detailed balance with unit sticking on r2SCAN+rVV10//rev-vdW-DF2 run on adsorbed Rh(CH2CHCH2)3 on Rh(111) (remark: the same calculation in rev-vdW-DF2 missed its lab check on binding energies; the slab's lower magnetic state isn't used) finished: log10 of the desorption rate constant in s⁻¹ at 200 °C = 0.4, log10 of the desorption rate constant in s⁻¹ at 300 °C = 3.3, log10 of the desorption rate constant in s⁻¹ at 400 °C = 5.3
detailed balance with unit sticking on optB88-vdW//rev-vdW-DF2 run on cod adsorbed on Ru(0001), cod: 1,5-cyclooctadiene (remark: the same calculation in rev-vdW-DF2 missed its lab check on binding energies) finished: log10 of the desorption rate constant in s⁻¹ at 200 °C = -3.9, log10 of the desorption rate constant in s⁻¹ at 300 °C = 0.2, log10 of the desorption rate constant in s⁻¹ at 400 °C = 3.0